Simulation summary

rhombohedral VNb₂TaN₄ in R3m, pressurized to 4.5 GPa by PBE -> change in volume -1.457 %
rhombohedral Hg₃CdMg₂O₆ in R3, +1% biaxial strain parallel to (0001) by HSE06+D3(BJ) (remark: doubtful: it includes the strain energy of another functional's geometry) -> energy relative to the unstrained cell 2.241 meV/atom
TaMoW2 in P2/m by r2SCAN+SOC (remark: doubtful: it includes the strain energy of another functional's geometry) -> formation energy -0.08 eV per atom
tetragonal AlGa₂As₃ in I4̄m2, +3% equibiaxial strain in (001), other strain components zero by HSE06@PBE -> calculated band gap 0.73 eV
tetragonal ZnCdSe₂ in P4̄m2, +1% biaxial strain parallel to (001) by AM05 -> hole mass (harmonic mean over directions) 0.182 m_e
monoclinic Y₂La₄O₉ in C2/m, pressurized to 5 GPa by PBEsol -> volume 14.4 Å³ per atom
MgZn4S5 in R3m, +3% biaxial strain in the (0001) plane, other dimensions held by PBE+D3 -> electron effective mass 0.18 electron masses
cubic PdCu₃N in Pm3̄m, -1.5% biaxial strain parallel to (110) by WC -> density of states within about 0.2 eV of the Fermi level 0.093 states/eV per atom, energy relative to the unstrained cell 4.866 meV/atom
NiCu5 in C2/m by vdW-DF -> density of states within about 0.2 eV of the Fermi level 0.463 states/eV per atom
monoclinic WHfO₄ in Pc, uniaxial strain ε = +2% along [001] by PBEsol -> volume 10.9 Å³ per atom
orthorhombic Ti₅NbHf₂Si₈ in Pmm2, -1.2% biaxial strain parallel to (010) by MACE-MPA-0 (machine-learned potential) -> energy relative to the unstrained cell 1.439 meV/atom, mean in-plane stress, positive in tension -1.232 GPa
rhombohedral Al₂Ga₂In₃P₇ in R3m, +2.4% equibiaxial strain in (101̄0), other strain components zero by LDA -> mean distance to the nearest neighbour 2.416 Å, shortest distance from Al to its first shell of neighbours 2.384 Å, longest distance from Al to its first shell of neighbours 2.442 Å
orthorhombic Ni₈CoFe₂Mn in Pmm2, uniaxial strain ε = -2.4% along [010] by PBE -> lattice constant a 3.570 Å, lattice constant b 3.486 Å, lattice constant c 10.73 Å, density 8.640 g/cm³, mean distance to the nearest neighbour 2.480 Å, shortest distance from Co to its first shell of neighbours 2.471 Å
orthorhombic Sn₂Ni₃ in Pnma, -2% biaxial strain parallel to (001) by PET-MAD-S 1.6 (machine-learned potential) -> volume 14.5 Å³ per atom
rhombohedral ScLaB₂S₆ in R3̄, at the lattice parameters of LuScB₂S₆ by r2SCAN -> electron effective mass 0.84 electron masses
cubic Ni₂₀B₆Sn₃ in Fm3̄m by PBE -> formation energy -0.27 eV per atom